Calculated properties

Zr₂PtPdAl₂ (space group P6̄m2), neutral antisite Al on the Zr sublattice (Al_Zr), 36-atom supercell by r2SCAN meta-GGA -> near-Fermi-level density of states (DOS, window half-width ≈ 0.4 eV) 0.547 states/eV per atom
HfZrCN (space group P3m1), W incorporated on the Hf sublattice (W_Hf) (next to 6 C), 1 in every 8 substituted by HISS -> near-Fermi-level density of states (DOS, window half-width ≈ 0.4 eV) 0.234 states/eV per atom
Cr₂MoCo₅ (space group Cmmm) by DFT-LDA -> near-Fermi-level density of states (DOS, window half-width ≈ 0.4 eV) 1.336 states/eV per atom
Hf₂TaS₃Se₃ (space group P3m1), neutral antisite S on the Hf sublattice (S_Hf) (site 1 of 2), 36-atom supercell by v2-sregTM -> near-Fermi-level density of states (DOS, window half-width ≈ 0.4 eV) 0.254 states/eV per atom
Sc₃ZrO₆ (space group P2₁/m) by DFT (PBEsol) -> near-Fermi-level density of states (DOS, window half-width ≈ 0.4 eV) 0.117 states/eV per atom, G_H 94.69 GPa, Hill-averaged Young's modulus 245.4 GPa, ν (Hill average) 0.296, longitudinal sound velocity v_l (polycrystalline) 8.151 km/s, shear sound speed (polycrystalline) 4.389 km/s
Y₇ScSi₈ (space group C2/m), near pair by r2SCAN+D3(BJ)-ATM -> near-Fermi-level density of states (DOS, window half-width ≈ 0.4 eV) 0.489 states/eV per atom, pair binding energy (negative = bound) -0.037 eV
SrZn4Si3 (space group P4/mmm), neutral Zn vacancy, 32-atom cell by HSE06 hybrid DFT -> near-Fermi-level density of states (DOS, window half-width ≈ 0.4 eV) 0.210 states/eV per atom
Ni₂AlSiGe₂ (space group P1) by r2SCAN meta-GGA -> near-Fermi-level density of states (DOS, window half-width ≈ 0.4 eV) 0.225 states/eV per atom, energy relative to the composition-weighted average of Ni₂AlGe₃ and Ni₂AlSi₃ in their C2221 forms 10.06 meV/atom
Sn₃Sb₂Se₆ (space group P3̄1m), Al incorporated on the Sn sublattice (Al_Sn) (site 2 of 2), 1 in every 9 substituted by MS-B86bl (remark: doubtful) -> near-Fermi-level density of states (DOS, window half-width ≈ 0.4 eV) 0.248 states/eV per atom
Ba₃CaSr₂Fe₂O₁₂ (space group P4̄) by DFT (PBEsol) (remark: doubtful) -> near-Fermi-level density of states (DOS, window half-width ≈ 0.4 eV) 0.513 states/eV per atom, degree of spin polarisation around E_F -52.23 %
Y3NiAl3 (space group P-1), Au substituting for Ni, 1 in 4 by vdW-DF-cx (remark: doubtful: the average over energy may be far from the value at the Fermi level itself, and can even change the other way) -> near-Fermi-level density of states (DOS, window half-width ≈ 0.4 eV) 0.921 states/eV per atom
GeSi₄C (space group Imm2) by rev-vdW-DF2 -> near-Fermi-level density of states (DOS, window half-width ≈ 0.4 eV) 0.032 states/eV per atom
HfTi₃CrC₅ (space group R3m), neutral C vacancy defect (Vac_C) (site 5 of 5), 40-atom supercell by r2SCAN meta-GGA (remark: doubtful: the cells may be in different spin or electronic states, so their differences needn't come from the stated change) -> near-Fermi-level density of states (DOS, window half-width ≈ 0.4 eV) 0.287 states/eV per atom, degree of spin polarisation around E_F 32.12 %, total spin magnetic moment of the cell 7.228 Bohr magnetons, highest spin magnetic moment among all atomic sites 1.930 Bohr magnetons
W₃FeB₃ (space group Cmcm), vanadium incorporated on the W sublattice (15-fold site), 1 in every 18 substituted by r2SCAN+SOC -> near-Fermi-level density of states (DOS, window half-width ≈ 0.4 eV) 0.496 states/eV per atom
AuAl7 (space group Fm-3m), Zn substituting for Al (next to 12 Al), 1 in 56 by r2SCAN+rVV10 (remark: doubtful) -> near-Fermi-level density of states (DOS, window half-width ≈ 0.4 eV) 0.346 states/eV per atom
NbWSSe₃ (space group Pmn2₁), Cl incorporated on the S sublattice (Cl_S), 1 in every 4 substituted by HSE06+D3(BJ) -> near-Fermi-level density of states (DOS, window half-width ≈ 0.4 eV) 0.268 states/eV per atom
rock-salt HfN (space group Fm-3m), Ga substituting for Hf, 1 in 16 by r2SCAN meta-GGA -> near-Fermi-level density of states (DOS, window half-width ≈ 0.4 eV) 0.288 states/eV per atom
BaAuGe (space group P6₃/mmc), Rb incorporated on the Ba sublattice (Rb_Ba), 25% Rb doping by DFT (PBEsol) -> near-Fermi-level density of states (DOS, window half-width ≈ 0.4 eV) 0.715 states/eV per atom
Nb4AlC3 (space group P63/mmc), P substituting for C (site 1 of 2), 4.17% P by r2SCAN meta-GGA -> near-Fermi-level density of states (DOS, window half-width ≈ 0.4 eV) 0.332 states/eV per atom
TiCoSi (space group P31m), Re incorporated on the Si sublattice (Re_Si) (next to 6 Co and 3 Ti), 1 in every 9 substituted by DFT-LDA -> near-Fermi-level density of states (DOS, window half-width ≈ 0.4 eV) 0.848 states/eV per atom
Mg₃Pt₁₂Ge (space group P4/mmm), neutral C interstitial (Cᵢ), 32-atom supercell by HSE06 hybrid DFT -> near-Fermi-level density of states (DOS, window half-width ≈ 0.4 eV) 0.426 states/eV per atom
Y₂CuSe (space group R3̄m), neutral Cu vacancy defect (Vac_Cu), 28-atom supercell by HSE06 hybrid DFT -> near-Fermi-level density of states (DOS, window half-width ≈ 0.4 eV) 0.602 states/eV per atom
CaPdAgZn (space group R3m), Cu substituting for Pd, 1 in 8 by r2SCAN+SOC -> near-Fermi-level density of states (DOS, window half-width ≈ 0.4 eV) 0.383 states/eV per atom
Pd18Tl2In25 (space group C2/m), close pair by r2SCAN meta-GGA -> near-Fermi-level density of states (DOS, window half-width ≈ 0.4 eV) 0.260 states/eV per atom, pair binding energy (negative = bound) -0.029 eV
Ti5VN3 (space group Cmmm) by HSE06 hybrid DFT (remark: doubtful: a missing or small moment may come from starting with too little spin, or none) -> near-Fermi-level density of states (DOS, window half-width ≈ 0.4 eV) 0.392 states/eV per atom
ScPd₅Si (space group P4/mmm), neutral Sc vacancy defect (Vac_Sc), 28-atom supercell by N12 -> near-Fermi-level density of states (DOS, window half-width ≈ 0.4 eV) 0.370 states/eV per atom
In₆AsSb₅ (space group P4mm), Pb incorporated on the In sublattice (Pb_In) (next to 2 In and 8 Sb), 1 in every 12 substituted by DFT (PBEsol) -> near-Fermi-level density of states (DOS, window half-width ≈ 0.4 eV) 0.443 states/eV per atom
Au₆Cu₃Ga₂ (space group P1̄), neutral Au vacancy defect (Vac_Au) (next to 6 Au, 4 Cu and 2 Ga), 33-atom supercell by DFT (PBEsol) -> near-Fermi-level density of states (DOS, window half-width ≈ 0.4 eV) 0.298 states/eV per atom
PtIn4Ga (space group P4/mmm) by r2SCAN+SOC -> near-Fermi-level density of states (DOS, window half-width ≈ 0.4 eV) 0.315 states/eV per atom
Sc3C2Sb (space group P63/mmc), neutral Sc vacancy (3-fold site), 36-atom cell by r2SCAN meta-GGA -> near-Fermi-level density of states (DOS, window half-width ≈ 0.4 eV) 0.524 states/eV per atom
La₈As₃PSe₄ (space group R3̄m) by HSE06 hybrid DFT -> near-Fermi-level density of states (DOS, window half-width ≈ 0.4 eV) 0.343 states/eV per atom
Cd₃SnS₂Se₂ (space group Pmm2) by r2SCAN meta-GGA -> near-Fermi-level density of states (DOS, window half-width ≈ 0.4 eV) 0.110 states/eV per atom